We ran HSE06 with spin–orbit coupling on n-type carriers in tetragonal CuGaSnSe4 (space group I-4, no. 82) and found that its maximum PF/τ at 300 K is 5.3 ×10¹⁰ W/(m K² s), its maximum PF/τ at 600 K is 18 ×10¹⁰ W/(m K² s) and its maximum PF/τ at 900 K is 33 ×10¹⁰ W/(m K² s).